First-principles data

Formula	Method	Remark	Migration barrier of the pair of substitutional Si and a vacancy on Cu sites [eV]
Si diffusion in fcc Cu (bulk)	PBEsol	the same calculation in r2SCAN missed its lab check	0.73